DFT results

crystal, symmetry, functional, remark, result
Rb2PbCd2Se4, C2/m, r2SCAN+rVV10, doubtful, hole mass (harmonic mean over directions) 1.003 m_e
SrZnAsH, P3m1, MGGAC, -, hole mass (harmonic mean over directions) 0.548 m_e
trigonal ZnRbNaS2, "P3m1, No. 156", HSE, doubtful, hole mass (harmonic mean over directions) 1.409 m_e
triclinic AuNaHPS4, "P1, No. 1", optPBE-vdW, -, hole mass (harmonic mean over directions) 2.161 m_e; highest zone-centre vibration of the computed cell 2489 cm⁻¹
cubic KRbCsSb, "F-43m, No. 216", DFT-LDA, doubtful, hole mass (harmonic mean over directions) 0.673 m_e
cubic CdSiF6, "Fm-3m, No. 225", r²SCAN, doubtful, hole mass (harmonic mean over directions) 3.996 m_e
monoclinic Cd5SrO6, "C2/m, No. 12", r2SCAN+rVV10, doubtful, hole mass (harmonic mean over directions) 0.944 m_e
rhombohedral AuSr2As, "R-3m, No. 166", r²SCAN, -, hole mass (harmonic mean over directions) 0.456 m_e; energy relative to the Fm-3m structure 39.36 meV/atom
cubic TiAg3NaSe4, "P-43m, No. 215", GGA-PBEsol, -, hole mass (harmonic mean over directions) 0.567 m_e; shear modulus (Hill average) 7.62 GPa; Young's modulus (Hill average) 21.36 GPa; elastic constant C11 57.04 GPa; elastic constant C12 26.10 GPa
Ag2PbSnCl6, R3, N12-SX, -, hole mass (harmonic mean over directions) 1.230 m_e
rhombohedral Sn2AlNaO6, "R3, No. 146", SCAN, -, hole mass (harmonic mean over directions) 3.169 m_e
Al4BAs5, R3m, MGGAC, -, hole mass (harmonic mean over directions) 0.299 m_e